Calculated properties

We ran r2SCAN+U on Al19CrO30 (P1) and found that its G is 162 GPa and its Young's modulus is 401 GPa.